cesium cadmium gold sulfide (CsCdAuS2) in #67, (241) surface, S termination above Cs by r²SCAN+rVV10 -> computed band gap at the surface 2.53 eV